Computed values

rev-vdW-DF2//r2SCAN+rVV10 gives the etch step (*Si)(*SiH)SiF2 + HF(g) + HF(g) → (*Si)SiF3 + *SiH2 + HF(g) (HF breaking the Si-Si chain bond, with a second HF as the proton's relay; once the site has reacted with 1 HF) on (110)-oriented silicon in which every top surface atom carries one H atom (simulation cell of 1.25 nm²) (remark: r2SCAN+rVV10 missed its lab check on barriers; a lower path may exist; other bonds change too) an energy barrier from the adsorbed reactants to the transition state of 1.47 eV, a transition-state energy relative to the separated reactants of 0.82 eV and an E_a,rev (from adsorbed products) of 1.69 eV. rev-vdW-DF2//r2SCAN+rVV10 gives the reaction O-SiHCl2* + H2 → O-SiH2Cl* + HCl (co-reactant's ligand exchange; following O-H* + SiHCl3 → O-SiHCl2* + HCl; the grafted Si is bonded to one O of the surface) on OH-terminated α-cristobalite SiO2(101) with 4.9 OH nm⁻² as single silanols (in-plane supercell area of 1.63 nm²) (remark: r2SCAN+rVV10 missed its lab check on barriers) an E_a (from the adsorbed state) of 2.00 eV, a transition-state energy relative to the separated reactants of 1.95 eV and an activation barrier for the reverse reaction, starting from the adsorbed products of 1.10 eV. rev-vdW-DF2//r2SCAN+rVV10 gives the etch step (*Ge)2(*GeH)Ge(OH) + H2O(g) + H2O(g) → (*Ge)2Ge(OH)2 + *GeH2 + H2O(g) (H2O breaking the Ge-Ge dimer bond, with a second H2O as the proton's relay) on Ge(100)-(2×1), with one OH and one H on each dimer, and every OH on the same side of the row (at the Ge that starts bonded to O at 1.80, Ge at 2.44, Ge at 2.45 and Ge at 2.51 Å, whose 2.51 Å bond breaks, 1.28 nm² cell) (remark: r2SCAN+rVV10 missed its lab check on barriers; a higher saddle may lie on the way; the saddle covers only part of the step) an energy barrier from the adsorbed reactants to the transition state of 1.27 eV, a transition-state energy relative to the separated reactants of -0.05 eV and an E_a,rev (from adsorbed products) of 0.57 eV. rev-vdW-DF2//r2SCAN+rVV10 predicts that the reaction O-SnCl3* + H2O → O-SnCl2(OH)* + HCl (co-reactant's ligand exchange; following O-H* + SnCl4 → O-SnCl3* + HCl; the grafted Sn is bonded to one O and one OH of the surface) on hydroxylated rutile SnO2(110) at terminal and bridging OH coverages of 4.7 and 4.7 per nm² (A = 1.29 nm² per surface cell) (remark: r2SCAN+rVV10 missed its lab check on barriers; sensitive to the slab's thickness) has an activation barrier from the adsorbed state of 1.02 eV, a transition-state energy relative to the separated reactants of 0.39 eV, an E_a,rev (from adsorbed products) of 0.19 eV and an overall barrier height, largest energy difference between any state and a later, higher one, counting desorption of 1.14 eV. rev-vdW-DF2//r2SCAN+rVV10 predicts that the reaction N-H* + Mn(EtCp)2 → N-Mn(EtCp)* + EtCpH (first ligand exchange) on β-Si3N4(0001) with mixed NH2 (6.0 per nm²) and NH (6.0 per nm²) termination (A = 1.50 nm² per surface cell) (remark: r2SCAN+rVV10 missed its lab check on barriers; a higher saddle may lie on the way; a spin crossing wasn't calculated) has an activation barrier from the adsorbed state of 2.29 eV and an E_a,rev (from adsorbed products) of 0.40 eV. r2SCAN+rVV10 predicts that the etch step (*Si)SiH3 + *Ge-H → *Si-*Ge + SiH4(g) (SiH4 leaving, with a neighbour's H; once the site has reacted with 2 H2) on hydrogen-passivated Si0.5Ge0.5(100)-2×1 surface with a single H bonded to every dimer atom (1.22 nm² cell, at the silicon atom that initially has bonds of 1.48, 1.49 and 1.49 Å to hydrogen and 2.35 Å to silicon and loses the 2.35 Å bond) (remark: this method missed its lab check on barriers; a lower path may exist; one random arrangement of the alloy) has an activation energy E_a of 2.07 eV and an overall activation barrier including desorption (largest uphill energy difference from any state to a later one) of 2.07 eV. HSE06-D3(BJ)//r2SCAN+rVV10 predicts that the etch step (*F)(*P)(*PF)2InF2 → the surface without it + InF3(g) (InF3 leaving; once the site has reacted with 3 F2) on InP(110) at zero adsorbate coverage (surface area of 1.47 nm² per cell) (remark: not checked against measurements; a lower path may exist; it's only for a move to another site; the saddle may be that of another motion) has a reaction barrier of 0.74 eV and a reverse activation energy from an intermediate of 0.69 eV. ωB97M-V//r2SCAN+rVV10 gives the ligand transfer F* + AlCl(CH3)2 → Cl* + AlF(CH3)2, which hands Cl to the added Al atom (originally bonded to 5 F; already with 1 Cl in place of as many F) on defective α-AlF3(01-12) surface with one AlF3 added as an ad-unit (surface area of 1.92 nm² per cell) (remark: r2SCAN+rVV10 missed its lab check on barriers; a higher saddle may lie on the way; a lower path may exist; the saddle covers only part of the step) an intrinsic activation energy (relative to the adsorbed reactant) of 2.68 eV, a transition-state energy relative to the separated reactants of 0.52 eV, a reverse activation barrier relative to the adsorbed products of 2.96 eV and a maximum energy climb along the path through desorption, from any state to a later one of 2.73 eV.